## CrNiP [P-62m]
PBEsol+DMFT results
maximum dynamically screened moment of a d shell in the paramagnetic state: 2.357 Bohr magnetons
maximum instantaneous local moment of a d shell: 2.948 Bohr magnetons

## HfTiZrNi4Si4 [Imm2]
PBEsol+DMFT results
maximum dynamically screened moment of a d shell in the paramagnetic state: 0.098 Bohr magnetons
maximum instantaneous local moment of a d shell: 1.594 Bohr magnetons
quasiparticle mass enhancement factor m*/m<sub>b</sub>: 1.162

## (10-10)-oriented Pt<sub>2</sub>Co<sub>3</sub>Rh surface [P-3m1], 4.6-Å-thick slab
PBEsol+DMFT results
maximum dynamically screened moment of a d shell in the paramagnetic state: 1.632 Bohr magnetons
maximum instantaneous local moment of a d shell: 1.928 Bohr magnetons
quasiparticle mass enhancement factor m*/m<sub>b</sub>: 3.612

## GaNi<sub>14</sub>Mo [P4/mmm], Pt on the Ni site (site 1 of 5), sublattice concentration 1/28
PBEsol+DMFT results
maximum dynamically screened moment of a d shell in the paramagnetic state: 0.420 Bohr magnetons
maximum instantaneous local moment of a d shell: 1.792 Bohr magnetons

## (100)-oriented FeMnYGe<sub>2</sub> surface [I-4m2], 5.8-Å-thick slab
PBEsol+DMFT results
maximum dynamically screened moment of a d shell in the paramagnetic state: 3.402 Bohr magnetons
maximum instantaneous local moment of a d shell: 3.569 Bohr magnetons

## Cu2Sb-type MnAlGe [P4/nmm], Hg substituting for Al, 1 in 8
PBEsol+DMFT results
maximum dynamically screened moment of a d shell in the paramagnetic state: 2.330 Bohr magnetons
maximum instantaneous local moment of a d shell: 2.820 Bohr magnetons

## CaFeO2Cl [C2/m], neutral Fe vacancy, 30-atom cell
PBEsol+DMFT results
remark: not the ground state
maximum dynamically screened moment of a d shell in the paramagnetic state: 4.523 Bohr magnetons
maximum instantaneous local moment of a d shell: 4.574 Bohr magnetons

## orthorhombic SnTi<sub>3</sub>
PBEsol+DMFT results
maximum dynamically screened moment of a d shell in the paramagnetic state: 0.258 Bohr magnetons
maximum instantaneous local moment of a d shell: 1.694 Bohr magnetons
quasiparticle mass enhancement factor m*/m<sub>b</sub>: 1.301

## D03 Fe3Ga [Fm-3m]
PBEsol+DMFT results
maximum dynamically screened moment of a d shell in the paramagnetic state: 2.350 Bohr magnetons
maximum instantaneous local moment of a d shell: 2.629 Bohr magnetons

## Tb-Ni-Al compound TbNiAl₂ [Cmcm], (001) face, thickness t = 3.4 Å
PBEsol+DMFT results
maximum dynamically screened moment of a d shell in the paramagnetic state: 0.057 Bohr magnetons
maximum instantaneous local moment of a d shell: 0.991 Bohr magnetons
quasiparticle mass enhancement factor m*/m<sub>b</sub>: 1.061

## iron nickel tin oxide FeNiSnO₄ [Imma], Bi(Fe) center, substituted fraction x = 1/4
PBEsol+DMFT results
maximum dynamically screened moment of a d shell in the paramagnetic state: 3.860 Bohr magnetons
maximum instantaneous local moment of a d shell: 3.879 Bohr magnetons

## CrP2 [C2/m], (100) surface, 10.6 Å film
PBEsol+DMFT results
maximum dynamically screened moment of a d shell in the paramagnetic state: 0.370 Bohr magnetons
maximum instantaneous local moment of a d shell: 1.956 Bohr magnetons
quasiparticle mass enhancement factor m*/m<sub>b</sub>: 1.259

## TiNiSi-type PtTiGe
PBEsol+DMFT results
maximum dynamically screened moment of a d shell in the paramagnetic state: 0.091 Bohr magnetons
maximum instantaneous local moment of a d shell: 1.636 Bohr magnetons
quasiparticle mass enhancement factor m*/m<sub>b</sub>: 1.163

## Ba2Ti2Fe2As4O [Fmmm], S substituting for As (next to 4 Ti), 1 in 12
PBEsol+DMFT results
maximum dynamically screened moment of a d shell in the paramagnetic state: 0.447 Bohr magnetons
maximum instantaneous local moment of a d shell: 1.841 Bohr magnetons

## (110)-oriented Al<sub>2</sub>FeSc surface [P4/mmm], 8.3-Å-thick slab
PBEsol+DMFT results
maximum dynamically screened moment of a d shell in the paramagnetic state: 2.013 Bohr magnetons
maximum instantaneous local moment of a d shell: 2.364 Bohr magnetons

## Ir<sub>3</sub>Ru<sub>7</sub> [P-6m2]
PBEsol+DMFT results
maximum dynamically screened moment of a d shell in the paramagnetic state: 0.109 Bohr magnetons
maximum instantaneous local moment of a d shell: 1.585 Bohr magnetons